{"formula": "Mn_3 cluster on the clean TiN(100) surface", "case": "lowest-energy 2D structure, lying flat", "xc": "r2SCAN+rVV10", "remark": "its magnetic state differs between methods", "shortest Mn-Mn distance in the cluster [Å]": 2.69, "shortest interatomic distance to N in the surface [Å]": 1.98, "total Bader charge of the cluster [e]": 0.47, "net spin magnetization of the cluster by Hirshfeld partitioning [μB]": 13.2, "E_adh (vs. isolated cluster at its as-adsorbed geometry, positive if bound) [eV]": 5.40}